Al2Se2ClBr (space group Pmm2), -1.2% biaxial strain in the (001) plane by GW (G₀W₀@PBE) → theoretical Eg^dir 2.581 eV
trigonal GaYN2 (space group P3m1, #156), under biaxial strain of -1.2% in the (0001) plane by PBEsol → theoretical Eg^dir 1.391 eV
berndtite (SnS2) (space group P-3m1, #164), under biaxial strain of -2.4% in the (0001) plane by GW (G₀W₀@PBE) → theoretical Eg^dir 2.739 eV; vs experiment: unstrained SnS2 (CdI2 type (C6), P-3m1): smallest direct gap = 2.88 eV (direct transition, optical absorption)
tetragonal ZrAl2SrO6 (space group P4/mmm, #123) by PBE → theoretical Eg^dir 2.355 eV